Simulation summary

MoF$_6$ adsorbed on the Mo (111) facet
functional: r2SCAN+rVV10//rev-vdW-DF2
remark: the same calculation in rev-vdW-DF2 missed its lab check
ΔE$_{ads}$ (negative for stable adsorption): -4.07 eV
formation energy E$_f$ with respect to solid molybdenum and gaseous HF and H$_2$: -5.61 eV

SiF3CH3 adsorbed on Si-terminated tetragonal WSi2(112)
functional: rev-vdW-DF2
remark: this method missed its lab check
ΔE$_{ads}$ (negative for stable adsorption): -0.30 eV
ΔE$_{form}$ (ref. CH$_4$(g), SiH$_4$(g), HF(g), H$_2$(g)): -4.16 eV

Al(N(CH3)2)2Cl adsorbed on Al-terminated θ-CuAl2(001)
functional: optB88-vdW//rev-vdW-DF2
remark: the same calculation in rev-vdW-DF2 missed its lab check
ΔE$_{ads}$ (negative for stable adsorption): -2.89 eV
formation energy w.r.t. Al(s) + CH$_4$(g) + NH$_3$(g) + HCl(g) + H$_2$(g): -1.03 eV

Ru(EtCp)2 adsorbed on 4H-SiC(0001), with one OH on each top Si atom, adsorbed as the whole molecule, 1.02 per square nanometre
functional: HSE06-D3//r2SCAN+rVV10
remark: not checked against measurements; an idealized termination
binding energy to the surface (negative if bound): -0.80 eV

1,2,4-triazole adsorbed on Si0.5Ge0.5(100)-(2×1), with one H on each dimer atom, adsorbed as the whole molecule, 0.82 per square nanometre
functional: rev-vdW-DF2//r2SCAN+rVV10
remark: not checked against measurements; one random arrangement of the alloy
binding energy to the surface (negative if bound): -0.28 eV

TaCl5 adsorbed on chlorinated rutile TiO2(110), with 2.6 terminal Cl and 2.6 bridging Cl per nm², coverage 0.87 per nm², intact
functional: ωB97M-V//r2SCAN+rVV10
remark: not checked against measurements; depends on the slab's thickness
binding energy to the surface (negative if bound): -1.16 eV

CoCp2 adsorbed on hydroxylated α-Al2O3(0001), with 15.3 bridging OH per nm², adsorbed as the whole molecule, 0.73 per square nanometre
functional: RPBE-D3//r2SCAN+rVV10
remark: not checked against measurements
binding energy to the surface (negative if bound): -0.79 eV

TaF5 adsorbed on bare Cu(111), coverage 1.14 per nm², intact
functional: vdW-DF2
remark: the same calculation in r2SCAN+rVV10 missed its lab check; counts from the monomer, though the vapour can be largely dimers
binding energy to the surface (negative if bound): -0.31 eV

Ru(EtCp)2 adsorbed on a free monolayer of MoS2, with one top S in 16 missing, coverage 0.72 per nm², intact
functional: r2SCAN+rVV10
remark: not checked against measurements; the gap nearly closes, so it's sensitive to the cell and method
binding energy to the surface (negative if bound): -0.81 eV

Sn(NMe2)4 adsorbed on Ru(0001), with a full layer of H in fcc hollows, adsorbed as the whole molecule, 0.99 per square nanometre
functional: vdW-DF2
remark: not checked against measurements; at best metastable, as a reacted form is lower in r2SCAN+rVV10
binding energy to the surface (negative if bound): -0.80 eV

atomic O on hydroxylated m-HfO$_2$(001) (7.6 bridging OH/nm²), 0.95 adsorbates per nm²
functional: ωB97M-V//r2SCAN+rVV10
remark: not checked against measurements
binding energy to the surface (negative if bound): -2.21 eV
adsorption energy relative to ½ O$_2$: 0.47 eV

HCN adsorbate on the silicon-terminated (111) face of TiSi$_2$ in the C54 structure
functional: RPBE//rev-vdW-DF2
remark: the same calculation in rev-vdW-DF2 missed its lab check
ΔE$_{ads}$ (negative for stable adsorption): -0.76 eV
formation energy (gas-phase references: CH$_4$, NH$_3$, H$_2$): 2.44 eV

SiMe3(OMe) adsorbed on amorphous SiO2 with 4.1 Si-CH3 per nm², adsorbed as the whole molecule, 0.69 per square nanometre
functional: ωB97M-V//r2SCAN+rVV10
remark: not checked against measurements; one small patch, and a learned potential made the glass
binding energy to the surface (negative if bound): -0.68 eV

SiHCl3 adsorbed on Si-terminated TaSi2(10-12)
functional: RPBE//rev-vdW-DF2
remark: the same calculation in rev-vdW-DF2 missed its lab check; some starts fell apart, so it may be short-lived
ΔE$_{ads}$ (negative for stable adsorption): 0.22 eV
formation energy (gas-phase references: HCl, SiH$_4$, H$_2$): -1.92 eV

SiMe3(NMe2) adsorbed on hydroxylated β-Ga2O3(010), with 5.8 terminal OH and 5.8 bridging OH per nm², coverage 0.73 per nm², intact
functional: rev-vdW-DF2//r2SCAN+rVV10
remark: not checked against measurements
binding energy to the surface (negative if bound): -0.88 eV

TiCl$_4$ on Ge(100)-(2×1) with each dimer atom capped by a single Cl, adsorbed as the whole molecule, 0.78 per square nanometre
functional: RPA@PBEsol//r2SCAN+rVV10
remark: not checked against measurements
binding energy to the surface (negative if bound): -0.27 eV

θ-TaN(0001) with a full layer of NH in the next N sites and adsorbed O$_2$, adsorbed as the whole molecule, 1.12 per square nanometre
functional: r2SCAN+rVV10
remark: not checked against measurements; the program warned about an electronic state; an idealized termination
binding energy to the surface (negative if bound): -0.34 eV

MoOBr$_4$ adspecies on the Si termination of Mo$_3$Si(110)
functional: RPBE//rev-vdW-DF2
remark: the same calculation in rev-vdW-DF2 missed its lab check
ΔE$_{ads}$ (negative for stable adsorption): -1.87 eV
formation energy relative to Mo(s), HBr(g), H$_2$O(g) and H$_2$(g): -2.82 eV

SiMe2Cl2 adsorbed on bare Ir(111), adsorbed as the whole molecule, 0.98 per square nanometre
functional: r2SCAN+rVV10
remark: this method missed its lab check; at best metastable, as a reacted form is lower in r2SCAN+rVV10
binding energy to the surface (negative if bound): -0.71 eV

H$_2$O on Si(100)-(2×1) with each dimer atom capped by a single Br, adsorbed as the whole molecule, 0.85 per square nanometre
functional: ωB97M-V//r2SCAN+rVV10
remark: not checked against measurements
binding energy to the surface (negative if bound): -0.36 eV

Rh(111) with adsorbed SiCl$_4$ and no other surface species or termination layer, adsorbed as the whole molecule, 1.01 per square nanometre
functional: vdW-DF2
remark: the same calculation in r2SCAN+rVV10 missed its lab check; at best metastable, as a reacted form is lower in r2SCAN+rVV10
binding energy to the surface (negative if bound): -0.45 eV

aniline adsorbed on bare bixbyite Y2O3(111), adsorbed as the whole molecule, 0.52 per square nanometre
functional: rev-vdW-DF2//r2SCAN+rVV10
binding energy to the surface (negative if bound): -1.58 eV

AlCl3 adsorbed at the bare (10-10) facet of GaN, not dissociated, surface concentration 1.01E14 cm-2
functional: RPA+rSE@PBEsol//r2SCAN+rVV10
remark: not checked against measurements; counts from the monomer, though the vapour can be largely dimers; at best metastable, as a reacted form is lower in r2SCAN+rVV10
binding energy to the surface (negative if bound): -3.31 eV

MeOH adsorbed on hydroxylated hexagonal La2O3(0001), with 10.0 OH per nm², coverage 0.83 per nm², intact
functional: ωB97M-V//r2SCAN+rVV10
remark: not checked against measurements; one of several forms of this termination; the surface is metastable, as it has a lower form; a bond of the surface opens
binding energy to the surface (negative if bound): -1.03 eV

SiF$_4$/RhSi(011) (MnP-type, Si-terminated, axes b < a < c)
functional: rev-vdW-DF2
remark: this method missed its lab check
ΔE$_{ads}$ (negative for stable adsorption): -0.23 eV
formation energy (gas-phase references: HF, SiH$_4$, H$_2$): -5.38 eV

PhSH adsorbed on amorphous Si3N4 with 4.3 NH2 and 4.3 NH per nm², coverage 0.86 per nm², intact
functional: ωB97M-V//r2SCAN+rVV10
remark: not checked against measurements; one small patch, and a learned potential made the glass; the surface is metastable, as it has a lower form
binding energy to the surface (negative if bound): -0.81 eV

EtI adsorbed on TiN(111), with a full layer of NH in the places of the next N, adsorbed as the whole molecule, 1.08 per square nanometre
functional: vdW-DF2
remark: not checked against measurements; an idealized termination
binding energy to the surface (negative if bound): -0.39 eV

HfCp(NMe2)3 adsorbed on a free monolayer of h-BN, coverage 0.74 per nm², intact
functional: rev-vdW-DF2//r2SCAN+rVV10
remark: not checked against measurements
binding energy to the surface (negative if bound): -0.61 eV

SiCl$_2$ adsorbed on Ni-terminated δ-Ni$_2$Si(100) (axes b < a < c)
functional: RPBE//rev-vdW-DF2
remark: the same calculation in rev-vdW-DF2 missed its lab check
ΔE$_{ads}$ (negative for stable adsorption): -1.88 eV
formation energy (gas-phase references: HCl, SiH$_4$, H$_2$): -1.96 eV

SiH(NMe2)3 adsorbed on bare monoclinic ZrO2(-111), coverage 0.75 per nm², intact
functional: HSE06-D3//r2SCAN+rVV10
remark: not checked against measurements
binding energy to the surface (negative if bound): -2.12 eV

Ru(EtCp)2 adsorbed on fluorinated wurtzite ZnO(10-10), with 11.9 F per nm², adsorbed as the whole molecule, 0.50 per square nanometre
functional: r2SCAN+rVV10
remark: not checked against measurements; the surface is metastable, as it has a lower form; a bond of the surface opens
binding energy to the surface (negative if bound): -1.72 eV

MoOCl$_4$ on Si-terminated hexagonal MoSi$_2$(10-11)
functional: optB88-vdW//rev-vdW-DF2
remark: the same calculation in rev-vdW-DF2 missed its lab check
ΔE$_{ads}$ (negative for stable adsorption): -3.27 eV
formation energy relative to Mo(s), HCl(g), H$_2$O(g) and H$_2$(g): -4.42 eV